Computed values

With HSE06, we obtain for Nb₅Pt₄Cu (110) (space group P4/mmm) (7.9 Å film) (remark: doubtful: it includes the strain energy of another functional's geometry) a surface energy per unit area of 2.54 J/m^2.
Calculations on Cu₂GeSSe₂ (010) (space group Imm2) (11.5 Å film) with PBEsol yield a surface energy per unit area of 0.31 J/m^2.
With r2SCAN, we obtain for a Pd-for-Ni substitution (next to 4 Co and 4 Ni) in Y₂Co₅Ni₅ (space group Pmmm) (1 in 10) an electronic density of states near the Fermi level (within about 0.4 eV) of 0.778 states/eV per atom, a DOS spin polarization near E_F of -60.99 %, a net spin magnetic moment per cell of 20.33 Bohr magnetons and a max. atomic spin moment m_s of 1.920 Bohr magnetons.
Calculations on a Ga-for-Ge substitution in NaCl-type ThGe (1 in 16) with PBEsol yield an energy of substitution of 1.09 eV.
Calculations on Be3HgTe4 (space group P-43m) with LDA yield a calculated energy band gap of 1.03 eV.
With r²SCAN+D3(BJ), we obtain for a sheet of Ca2CdI6 (space group P-31m) (4 layers) (remark: doubtful: the cell may not be fully relaxed) a calculated E_g (direct) of 3.086 eV.
With TASK, we obtain for wurtzite-derived orthorhombic zinc tin nitride (space group Pna2₁) a calculated E_g (direct) of 1.016 eV.
With vdW-DF3-opt1, we obtain for Se substituting for N (next to 4 W) in TaWN2 (space group P3m1) (6.25% Se) (remark: doubtful: the cells may differ in a second way, such as a distortion that only some of them made, so their differences needn't come from the stated change) an electronic density of states near the Fermi level (within about 0.4 eV) of 0.408 states/eV per atom.